First-principles data

zinc blende carborundum, N-for-C substitution, charge state +1, free-carrier scattering neglected, defect concentration 1 × 10²⁰ cm⁻³ / HSE06 (partly with r2SCAN force constants) + T-matrix and Boltzmann transport (remark: the same calculation in r2SCAN missed its lab check on dopants that give free carriers; the defect's scattering is probably a little low; the change in the bonds probably reaches beyond the atoms calculated) / mean phonon-defect scattering rate (2 THz) 0.0013 ns⁻¹ / mean phonon-defect scattering rate (3 THz) 0.0075 ns⁻¹ / mean phonon-defect scattering rate (4 THz) 0.029 ns⁻¹ / mean phonon-defect scattering rate (6 THz) 0.24 ns⁻¹ / mean phonon-defect scattering rate (8 THz) 1.4 ns⁻¹ / mean phonon-defect scattering rate (12 THz) 9.8 ns⁻¹
gaseous BH2Ph, name: phenylborane / B2GP-PLYP-D3(BJ)//ωB97X-D3(BJ) (remark: not checked against measurements) / vertical ionization energy 9.47 eV / adiabatic ionization energy 9.21 eV / vertical electron affinity 0.20 eV / adiabatic electron affinity 0.34 eV / anion vertical detachment energy 0.36 eV